Calculated properties

LiLa2FeO6 (space group R-3), Be substituting for Fe, 1 in 4 by DFT-r2SCAN (remark: not the ground state; doubtful) → total spin moment per cell 6 μ_B
Hg2 S2 Se1 Sn4 Te3 (space group Pm, monoclinic) by DFT-HSE06 → strong-absorption onset (α = 10 μm⁻¹) 1.515 eV, reflectance at 589 nm 47.55 %, real refractive index (589 nm) 4.297, extinction coefficient k at 589 nm 2.171, real refractive index (193 nm) 1.406, extinction coefficient k at 193 nm 1.809
C1 Ru3 Zr1 (space group R-3m, rhombohedral) by MS1 → DOS within ~0.4 eV of E_F 0.306 states/eV per atom
Ga3 Mn1 (space group P42/mnm, tetragonal) by MACE-MPA-0 (machine-learned potential) → cell volume per atom 17 Å^3/atom
Ta4NbIr5 (space group P4/mmm) by PET-OMat-S (machine-learned potential) → Hill shear modulus 97.30 GPa, Hill-averaged Young's modulus 259.2 GPa, elastic modulus C11 402.9 GPa, elastic modulus C12 158.8 GPa, elastic modulus C13 190.1 GPa, elastic modulus C33 432.7 GPa
Cl3 Li1 Mn1 (space group R-3, rhombohedral) by DFT-PBEsol → largest local spin magnetic moment μ_spin 4.417 μ_B
KHSe3 (space group P-1), (100) surface, 12.6 Å film by HISS → IP 5.5 eV
Mg2 O7 Ta2 (space group P-1, triclinic) by TASK → conduction-band effective mass 1.61 m0